Simulation summary

Compound & Symmetry & Case & Method & Remark & ΔE_sub [eV] \\
\hline
AlZr₃C₂ MAX phase & P6₃/mmc, no. 194 & point defect Sr_Zr (6-fold site), on 1 of 18 sublattice sites & DFT-HSE06 & - & 5.88 \\
Al₂Ni₆Y₃ & Im-3m, no. 229 & point defect Sn_Al, on 1 of 8 sublattice sites & DFT-HSE06 & - & 0.31 \\
chalcopyrite-type zinc silicon phosphide & - & point defect Pt_Si, on 1 of 10 sublattice sites & DFT-HSE06 & doubtful: it includes the strain energy of another functional's geometry & 1.82 \\
Ga₄Au₆Sr & P-6m2, no. 187 & point defect Sn_Ga (9-fold site), on 1 of 12 sublattice sites & TM & doubtful: it includes the strain energy of another functional's geometry & 0.25 \\
TiIr4Zn2Ga & P4/mmm & Nb substituting for Ti, 1 in 4 & DFT-r2SCAN & - & 0.95 \\
coesite (SiO2) & C2/c & Bi substituting for Si (site 2 of 2), 1 in 8 & DFT-HSE06 & - & 8.06 \\
ZnHg₅SeTe₅ & P1, no. 1 & point defect As_Te (site 4 of 5), on 1 of 15 sublattice sites & DFT-PBEsol & - & 0.83 \\
GaTa₅Si₂ & Fmmm, no. 69 & point defect Sn_Ga, on 1 of 4 sublattice sites & DFT-HSE06 & doubtful: it includes the strain energy of another functional's geometry & 1.05 \\
yttrium orthovanadate & I4₁/amd, no. 141 & point defect Cd_V, on 1 of 6 sublattice sites & DFT-PBEsol & - & 12.24 \\
A15 IrMo₃ & - & point defect Cd_Mo, on 1 of 24 sublattice sites & r2SCAN+D3(BJ) & - & 1.42 \\
Ga₂InP₂As & P3m1, no. 156 & point defect C_As (site 2 of 2), on 1 of 6 sublattice sites & DFT-HSE06 & doubtful & 3.49 \\
chalcopyrite zinc tin nitride & - & point defect P_N, on 1 of 16 sublattice sites & DFT-HSE06 & doubtful: it includes the strain energy of another functional's geometry & 0.79 \\